Calculated properties

CdHgLi$_4$S$_8$Sn$_2$ (P1) was studied in DD-r2SCANH with spin-orbit coupling, where its energy by which the lowest direct gap exceeds the band gap with the DD-r2SCANH functional equals 0.00 eV. Al$_2$Li$_2$O$_{16}$TeW$_3$ (P1) was studied in DD-r2SCANH with spin-orbit coupling, where its energy by which the lowest direct gap exceeds the band gap with the DD-r2SCANH functional equals 0.08 eV.